Simulation summary

[HISS] CdI2-type hafnium(IV) telluride: density of states within about 0.4 eV of the Fermi energy = 0.079 states/eV per atom
[AM05] delafossite copper(I) aluminate (R-3m), Pd replacing Cu (PdCu), 1/16 substitution (remark: doubtful: it includes the strain energy of another functional's geometry): ΔE_sub = 0.8 eV
[vdW-DF-cx] Ta3Mo4 (R-3m) (remark: doubtful: it includes the strain energy of another functional's geometry): formation energy from the elements = -0.2 eV/atom
[hybrid DFT (HSE06)] monoclinic ScNb₂O₆ (P2₁/c), (010) slab, 4.8-Å-thick slab (remark: doubtful: the k-points may have missed a band edge, or a crossing of bands): E_vac − E_CBM = 3.5 eV
[MS0] PtPd14Bi (Amm2), neutral Pd vacancy (site 6 of 7), 32-atom cell, from the pure elements (remark: doubtful: it includes the strain energy of another functional's geometry): E_f = 0.7 eV
[DFT (r2SCAN)] VMo2 (Cmcm): density of states within about 0.2 eV of the Fermi energy = 0.511 states/eV per atom
[DFT (r2SCAN)] WNi8 (I4/mmm): unit-cell parameter a = 7.468 Å, c = 3.536 Å, mass density = 11.00 g/cc, mean distance to the closest neighbouring atom = 2.480 Å, min. internuclear distance = 2.473 Å
[r2SCAN+rVV10] hexagonal Ni₅Al (P-62m), (10-10) slab, 14.9-Å-thick slab: magnetic moment = 0.4 Bohr magnetons per atom
[r2SCAN+rVV10] monoclinic manganese gallium oxide (C2/m), (110) slab, 14.3-Å-thick slab (remark: not the ground state): largest local magnetic moment (spin contribution) = 4.361 Bohr magnetons
[AM05] orthorhombic HfTiGe₄ (Amm2): density of states within about 0.2 eV of the Fermi energy = 0.320 states/eV per atom
[HSE03] PtAgCu2 (I4/mmm), (100) surface, 4.0 Å film (remark: doubtful: it includes the strain energy of another functional's geometry): surface energy σ = 1.3 J/m2
[r2SCAN+rVV10] trigonal Ba₃ScTa₂O₉ (P-3m1), neutral O interstitial (Oᵢ), 30-atom host supercell: density of states within about 0.4 eV of the Fermi energy = 0.000 states/eV per atom
[DFT (PBEsol)] hexagonal CrPdAs (P-62m): magnetic moment = 1.0 Bohr magnetons per atom
[r2SCAN+SOC] monoclinic HfCr₃ (C2/m), Ti replacing Hf (TiHf) (16-fold site), 1/9 substitution: density of states within about 0.4 eV of the Fermi energy = 0.729 states/eV per atom
[hybrid DFT (HSE06)] cubic Ti₆Ni₇Al₁₆ (Fm-3m), Zn replacing Al (ZnAl) (12-fold site), 1/16 substitution: ΔE_sub = 0.7 eV
[HISS] monoclinic HgP₂ (Cm), As replacing P (AsP) (site 2 of 2), 1/24 substitution: calculated largest eigenvalue gap in the neighborhood of the Fermi level = 0.764 eV, calculated energy separation between the highest filled and lowest empty states = 0.764 eV
[HSE12] hexagonal chromium diboride (P6₃/mmc): density of states within about 0.4 eV of the Fermi energy = 0.184 states/eV per atom
[PET-OMat-S (machine-learned potential)] monoclinic La₂Pt₆Pd₂P (Cm), neutral Pt vacancy (VPt) (6-fold site), 33-atom supercell, referenced to the pure elements: E_f = 1.1 eV
[hybrid DFT (HSE06)] Ca2AgTeO6 (P1), neutral O vacancy (site 2 of 6), 30-atom cell, from the pure elements (remark: doubtful: it includes the strain energy of another functional's geometry): E_f = -1.0 eV
[N12] Hg3Zn2Te5 (R3m), (11-20) surface, 4.5 Å film: calculated bandgap energy = 1.7 eV
[hybrid DFT (HSE06)] Nb5Ge3 (P63/mcm), neutral O interstitial, 32-atom cell: density of states within about 0.4 eV of the Fermi energy = 0.460 states/eV per atom
[DFT (PBEsol)] PbHgSe2 (P3m1): volume per atom = 29 Å³ per atom
[DFT (PBEsol)] monoclinic La₃BiO₃ (C2/m): hole effective mass (harmonic mean over directions) = 0.261 m_0
[DFT (PBEsol)] tetragonal Ni₇Al (I4/mmm): formation energy from the elements = -0.2 eV/atom